Within r2SCAN, ScMgCu4 [F-43m] is found to have a ρ_calc of 6.26 g/cm^3, a formation energy ΔE_cp relative to the most competing phases of -27 meV atom⁻¹, an atomization energy per atom of 3.78 eV atom⁻¹ and a DOS(E_F) of 0.45 per eV per atom. InI2Cl [Cmcm] was studied in r2SCAN+rVV10, where its ρ_calc equals 3.83 g/cm^3, its formation energy ΔE_cp relative to the most competing phases equals 121 meV atom⁻¹ and its atomization energy per atom equals 2.49 eV atom⁻¹. SrI2 [Fm-3m, no. 225] was studied in r2SCAN+rVV10, where its ρ_calc equals 4.48 g/cm^3 and its atomization energy per atom equals 3.51 eV atom⁻¹. As measured, SrI2 (Pbca) has a density of 4.42 g/cm³ and a cohesive energy of 3.241 eV per atom. K2CuBi [Amm2, no. 38] was studied in r2SCAN+rVV10, where its ρ_calc equals 4.39 g/cm^3 and its atomization energy per atom equals 2.42 eV atom⁻¹. Within r2SCAN, Rb2NaSbF6 [Fm-3m, no. 225] is found to have a ρ_calc of 4.08 g/cm^3, a formation energy ΔE_cp relative to the most competing phases of 73 meV atom⁻¹ and an atomization energy per atom of 3.82 eV atom⁻¹. Hf4CNCl4 [P2/m, no. 10] was studied in r2SCAN+rVV10, where its ρ_calc equals 8.38 g/cm^3, its formation energy ΔE_cp relative to the most competing phases equals 44 meV atom⁻¹, its atomization energy per atom equals 6.26 eV atom⁻¹ and its DOS(E_F) equals 0.31 per eV per atom. La4AgCd3 [Im-3m] was studied in r2SCAN, where its ρ_calc equals 6.97 g/cm^3, its formation energy ΔE_cp relative to the most competing phases equals 14 meV atom⁻¹ and its DOS(E_F) equals 0.97 per eV per atom. Within r2SCAN, Cu3In3Se4Br4 [P-4, no. 81] is found to have a ρ_calc of 5.00 g/cm^3, a formation energy ΔE_cp relative to the most competing phases of 25 meV atom⁻¹ and an atomization energy per atom of 3.10 eV atom⁻¹. Within r2SCAN, Na13Sn3Se2 [I4/mmm, no. 139] is found to have a ρ_calc of 2.71 g/cm^3, a formation energy ΔE_cp relative to the most competing phases of 73 meV atom⁻¹, an atomization energy per atom of 2.10 eV atom⁻¹ and a DOS(E_F) of 0.30 per eV per atom. Within r2SCAN, CsLuO2 [R3m] is found to have a ρ_calc of 7.96 g/cm^3, a formation energy ΔE_cp relative to the most competing phases of 33 meV atom⁻¹ and an atomization energy per atom of 5.51 eV atom⁻¹. Experiment gives CsLuO2 (phase not stated) a density of 7.8 g/cm³. In2Sn17 [R3, no. 146] was studied in r2SCAN+rVV10, where its ρ_calc equals 5.65 g/cm^3, its formation energy ΔE_cp relative to the most competing phases equals 30 meV atom⁻¹, its atomization energy per atom equals 3.35 eV atom⁻¹ and its DOS(E_F) equals 0.26 per eV per atom. Within r2SCAN, YbNiAl4 [Cmcm] is found to have a ρ_calc of 5.59 g/cm^3, a formation energy ΔE_cp relative to the most competing phases of -4 meV atom⁻¹, an atomization energy per atom of 4.04 eV atom⁻¹ and a DOS(E_F) of 0.36 per eV per atom. RbKCu4Si2 [P3m1, no. 156] was studied in r2SCAN, where its ρ_calc equals 3.84 g/cm^3, its formation energy ΔE_cp relative to the most competing phases equals 90 meV atom⁻¹, its atomization energy per atom equals 3.31 eV atom⁻¹ and its DOS(E_F) equals 0.45 per eV per atom. Within r2SCAN, KNaPO3F [P21/m, no. 11] is found to have a ρ_calc of 2.50 g/cm^3 and an atomization energy per atom of 4.65 eV atom⁻¹. Within r2SCAN+rVV10, WGeSi [I4mm, no. 107] is found to have a ρ_calc of 11.14 g/cm^3, a formation energy ΔE_cp relative to the most competing phases of 73 meV atom⁻¹, an atomization energy per atom of 5.85 eV atom⁻¹ and a DOS(E_F) of 0.08 per eV per atom. Within r2SCAN, Sr(HF2)F [P4/nmm, no. 129] is found to have a ρ_calc of 3.54 g/cm^3, a formation energy ΔE_cp relative to the most competing phases of 13 meV atom⁻¹ and an atomization energy per atom of 4.58 eV atom⁻¹. Experimentally, Sr(HF2)F (phase not stated) has a density of 3.999 g/cm³.